| Compound | Symmetry | measured | Functional | Remark | Calculated minimum direct band gap [eV] |
|---|---|---|---|---|---|
| trigonal MgCd3Zn2O6 (magnesium cadmium zinc oxide) | P3m1 | - | GGA-PBEsol | doubtful: the gap is so narrow that the bands may be crossed or inverted | 0.044 |
| chalcopyrite ZnSiAs2 | I-42d | smallest direct gap = 2.13 eV (chalcopyrite, 300 K, A transition, pseudodirect material) | GW (G0W0 from r2SCAN) | - | 1.676 |
| Mg2AgInTe4 | I-42m | - | DD-r2SCANH | - | 2.401 |
| rhombohedral Na2PbHgCl6 (sodium lead mercury chloride) | R3 | - | rSCAN | - | 3.072 |